DFT results

1. Fe9Si4C2 (I-42m): DFT (PBE) magnetic moment per atom 0.00 μ_B/atom
2. SiGe7 (P-43m), +0.8% biaxial strain in the (111) plane: GFN1-xTB (tight binding) (remark: without LO-TO splitting) ω_max(Γ) 303 cm⁻¹